First-principles data

Formula	Case	Method	Result
aqueous [HfF4(H2O)2] complex	octahedral, singlet	ωB97M-V/SMD//B3LYP-D4 with no outer waters	lowest Hf–F Wiberg bond index 0.66; greatest Wiberg index W(Hf–F) 0.71; Hf–O(H2O) WBI 0.34
aqueous [HfF3(OH)2(H2O)]⁻	octahedral, singlet	ωB97M-V/SMD//B3LYP-D4 with no outer waters	lowest Hf–F Wiberg bond index 0.58; greatest Wiberg index W(Hf–F) 0.61; smallest Hf–O(hydroxide) Wiberg bond index (WBI) 0.72; largest Hf–hydroxide Wiberg bond order 0.80; Hf–O(H2O) WBI 0.28